Relaxed structures from a DFT study of Cu on Y's site in YAl3N4 (Cm)

They can include metastable forms and reference structures, such as a clean host or a free molecule. Learned potentials proposed many of the starting structures, and made any amorphous part.

A periodic cell (Al27CuN36Y8, charge +1, net moment 3 μB), relaxed in DD-RSH-CAM:
72
Lattice="0 -9.8123 0 9.1326 0 5.0285 -8.6343 -4.9061 5.0669" pbc="T T T"
Y 0.011 -3.13 0.042
N 0.135 -4.934 1.22
N 0.122 -8.387 1.279
N 0.144 -1.362 1.332
Al 1.834 -8.264 2.074
Al 1.821 -4.908 2.051
Al 1.889 -1.551 2.103
Al -1.375 -11.362 2.447
Al -1.348 -8.229 2.423
Al -1.323 -4.924 2.38
N -1.162 -3.244 3.333
N -1.185 -6.557 3.378
N 4.736 -4.92 3.424
N -1.238 -9.802 3.493
N 4.763 -8.188 3.456
N 4.727 -1.625 3.467
N 1.31 -8.189 3.943
N 1.304 -4.908 3.922
N -4.647 -9.811 3.999
N -4.662 -6.532 3.979
N -4.624 -3.283 4.004
N 1.32 -1.617 3.958
Al 0.411 -6.55 4.438
Al 0.426 -3.261 4.407
Al -5.444 -11.46 4.544
Al 0.398 -9.807 4.47
Al -5.545 -8.166 4.491
Al 6.389 -8.203 4.467
Al -5.584 -4.91 4.528
Al 6.368 -4.914 4.457
Al 6.361 -1.611 4.461
Y -8.523 -11.578 5.046
Y 3.241 -8.169 5.037
Y -2.694 -6.541 5.017
Y 3.23 -4.898 5.028
Y -2.637 -3.295 5.02
Y 3.233 -11.448 5.082
Y -2.717 -9.8 5.097
N -2.571 -11.482 6.384
N 3.317 -9.798 6.417
N -2.579 -8.143 6.404
N 3.314 -6.523 6.391
N -2.546 -4.918 6.382
N 3.313 -3.287 6.442
N -5.868 -11.475 6.5
N 0.08 -9.806 6.519
N 5.997 -8.184 6.511
N -5.877 -8.15 6.528
N 0.098 -6.549 6.497
N 6 -4.903 6.499
N 0.089 -3.281 6.485
N 5.993 -1.622 6.519
N -5.755 -4.902 6.565
Al -0.873 -11.459 7.138
Al 5.03 -6.534 7.133
Al 5.037 -9.802 7.154
Al -0.876 -8.155 7.152
Al -0.852 -4.929 7.156
Al 5.052 -3.278 7.156
Al -4.019 -11.478 7.524
Al 1.81 -9.722 7.461
Al -4.036 -8.159 7.53
Al 1.834 -6.527 7.516
Al -4.008 -4.905 7.511
Al 1.791 -3.392 7.468
N 2.067 -11.46 8.377
N 1.952 -8.172 8.512
N 1.873 -4.918 8.573
N -1.344 -11.457 9.029
N -1.393 -8.17 9.033
N -1.32 -4.917 9.027
Cu 0.431 -4.876 9.942
